According to PBEsol, spinel Sn3N4 in Fd-3m (remark: doubtful) has an orientationally averaged effective hole mass (harmonic average) of 0.795 mₑ.
At the PBEsol level, CdZn4Se5 in I-4m2 (-3% biaxial strain in the (100) plane, other dimensions held) shows an orientationally averaged effective hole mass (harmonic average) of 0.225 mₑ, an E(ε) − E(0) of 21.49 meV atom⁻¹ and an avg. in-plane stress (+ = tension) of -4.961 GPa.
According to r2SCAN, Na3ZnYSe4 in P-43m (remark: doubtful) has an orientationally averaged effective hole mass (harmonic average) of 1.406 mₑ.
According to PBEsol, NaLiMn2O4 in P2 (-1% uniaxial strain along [001]) has an orientationally averaged effective hole mass (harmonic average) of 0.907 mₑ, a largest local spin magnetic moment μ_spin of 2.987 μ_B, an E(ε) − E(0) of 0.584 meV atom⁻¹ and a longitudinal stress in uniaxial tension (+) or compression (−) of -1.850 GPa.
At the PBE level, tetragonal lead(II) titanate in P4mm (uniaxial strain ∥ [001]: +3%) (remark: doubtful: it relaxed to a cell whose proportions differ from the given one's by over 8%) shows an orientationally averaged effective hole mass (harmonic average) of 0.618 mₑ, an E(ε) − E(0) of 1.110 meV atom⁻¹ and a longitudinal stress in uniaxial tension (+) or compression (−) of 0.899 GPa.
At the rev-vdW-DF2 level, B2NP in Pmm2 (under 0.5 GPa pressure) (remark: doubtful) shows an orientationally averaged effective hole mass (harmonic average) of 0.477 mₑ.
At the rVV10 level, CdSnO2 in P4/nmm (under 0.5 GPa pressure) shows an orientationally averaged effective hole mass (harmonic average) of 0.863 mₑ.
At the PBEsol level, SnGeSeS3 in P1 (uniaxial strain ∥ [001]: -0.5%) (remark: doubtful) shows an orientationally averaged effective hole mass (harmonic average) of 0.514 mₑ.
According to LDA, Zr2GeSiO8 in P-4m2 ((100) plane strained biaxially by +1.5%) (remark: doubtful) has an orientationally averaged effective hole mass (harmonic average) of 2.323 mₑ.
At the PBE+D3(BJ) level, In5Ga3Se6S2 in P3m1 (+0.8% uniaxial strain along [0001]) shows an orientationally averaged effective hole mass (harmonic average) of 0.228 mₑ, an E(ε) − E(0) of 0.140 meV atom⁻¹ and a longitudinal stress in uniaxial tension (+) or compression (−) of 0.262 GPa.
At the PBEsol level, ZrTi2O6 in C2 (remark: doubtful) shows an orientationally averaged effective hole mass (harmonic average) of 1.868 mₑ.
At the PBE level, CsRbPb2F6 in P4/mmm shows an orientationally averaged effective hole mass (harmonic average) of 0.385 mₑ.
At the mBJ level, Sr2TiSnO6 in I4/m (same cell size and shape as Sr2HfSnO6) (remark: doubtful) shows an orientationally averaged effective hole mass (harmonic average) of 1.786 mₑ.
According to PBE, orthorhombic perovskite strontium tin oxide in Pnma (uniaxial strain ∥ [010]: -1%) has an orientationally averaged effective hole mass (harmonic average) of 2.013 mₑ, an E(ε) − E(0) of 0.881 meV atom⁻¹ and a longitudinal stress in uniaxial tension (+) or compression (−) of -1.948 GPa.
At the PBE+D3 level, NaMgF3 in Pnma (+3% uniaxial strain along [100]) (remark: doubtful) shows an orientationally averaged effective hole mass (harmonic average) of 7.518 mₑ.
According to WC, Y2InGaO6 in P-6m2 has an orientationally averaged effective hole mass (harmonic average) of 1.148 mₑ.